DFT results

Task: estimate the DFT-r2SCAN result for Rb₂TeBr₄I₂ (I4/m).
Answer: E_form -1.22 eV atom⁻¹

Task: estimate the PET-MAD-S 1.6 (machine-learned potential) result for YPdAuZn₅ (C2/m).
Answer: atomic volume 17.3 Å3/atom